Simulation summary

According to r2SCAN+rVV10, a (100)-oriented Sr3Au2In7 surface (C2/m) (10.0 Å film) has a DOS near EF (about ±0.2 eV) of 0.487 states/eV per atom.